First-principles data

Formula, Space group, Functional, Result
In₈Cu₄Rh₃Li, #221, r2SCAN, formation enthalpy -0.20 eV atom⁻¹
AlMgSbTe, #29, r²SCAN+rVV10, crystal density 3.99 g/cm³; energy above the convex hull of competing phases 52 meV/atom; atomisation energy per atom 3.30 eV atom⁻¹